First-principles data

With HSE06 on r2SCAN geometries, we obtain for an In atom (neighbours O at 2.12, 2.13, 2.14, 2.15, 2.27 and 2.32 Å; nearest metal Ga at 3.18 Å; 4.86 Å from the defect) at an O vacancy (charge +1; the missing O was bonded to 2 In and 1 Zn; nearest metals Zn at 1.9 Å, In at 2.0 Å, In at 2.0 Å, Ga at 3.3 Å and Zn at 3.6 Å) in amorphous InGaZnO4 (cooled at 3 K/ps) (remark: not checked against measurements; a learned potential made the glass; this method's Ga and In couplings were 30 to 70% too small in two measured radicals; the isotropic part lacks core polarization; this form is never the stable one in HSE06) a ¹¹⁵In isotropic hyperfine coupling constant of 134 MHz, a ¹¹⁵In hyperfine coupling tensor principal component (smallest in magnitude) of 128 MHz, an intermediate-magnitude principal value of the ¹¹⁵In hyperfine tensor of 129 MHz and a strongest principal hyperfine coupling to the indium-115 nucleus of 144 MHz.